First-principles data

KTaF6 [P42/mcm] by GW (G0W0@HSE06) => calculated minimum vertical band gap 11.69 eV
MgHfZnGa [Pmmm], +1.5% biaxial strain in the (010) plane by HSE06 => lowest optical-branch frequency at the BZ center (negative for an imaginary mode) 120.0 cm-1
Co2ZnSn [Fm-3m], +1.6% biaxial strain in the (110) plane by PET-OMat-S (machine-learned potential) => average volume per atom 13.8 Å³ per atom
Zr<sub>3</sub>S<sub>2</sub>Se<sub>4</sub> [P-3m1], -1% isotropic strain within the (0001) plane by GFN1-xTB (tight binding) (remark: doubtful: it relaxed to a cell whose proportions differ from the given one's by over 8%) => calculated minimum vertical band gap 0.118 eV
CuGa<sub>3</sub>P<sub>2</sub>Te<sub>2</sub> [P-4m2], lattice parameters set to CuIn<sub>3</sub>P<sub>2</sub>Te<sub>2</sub> values by HISS => calculated minimum vertical band gap 0.869 eV
Ni<sub>2</sub>CuIn [P4/mmm] by r2SCAN => electron-phonon resistivity at 300 K 7.7 μΩ-cm
HfZr3C [Pm-3m] by PET-OMAD-S (machine-learned potential) => B<sub>0</sub> 125 GPa
K<sub>2</sub>PbSnBi<sub>2</sub> [P3m1] by HSE06 => lowest optical-branch frequency at the BZ center (negative for an imaginary mode) 24.37 cm-1
YAuSSe [Cmm2] by r2SCAN+SOC => effective mass of electrons 0.26 m_0
RuPt5 [Cmmm] by HSE06 => formation energy 0.03 eV/atom
Li<sub>2</sub>Zn [Cmcm] by r2SCAN => lowest optical-branch frequency at the BZ center (negative for an imaginary mode) 25.58 cm-1
Li<sub>2</sub>SnMg<sub>2</sub>Te<sub>4</sub> [C2/m] by r2SCAN => mass per unit volume 4.051 g cm⁻³, avg. NN distance r<sub>NN</sub> 2.823 Å, a 16.17 Å, b 4.392 Å, lattice parameter c 9.224 Å, conventional unit cell angle β 120.1 deg